We ran LDA on Fe3CoB4 in Cm (remark: doubtful: it includes the strain energy of another functional's geometry) and found that its energy of mixing ΔE_mix (reference states: FeB and CoB, both in space group Cmcm) is 7.683 meV/atom. We ran LDA on FeCo₃B₄ in Cm (remark: doubtful: it includes the strain energy of another functional's geometry) and found that its energy of mixing ΔE_mix (reference states: FeB and CoB, both in space group Cmcm) is 1.559 meV/atom.